Computed values

MACE-MPA-0 (machine-learned potential) run on Co5Ge2Si3 in P2/m finished: volume per atom = 11.1 A^3/atom
r2SCAN run on CoInSb in F4̄3m, no. 216 finished: formation energy per atom = 0.01 eV/atom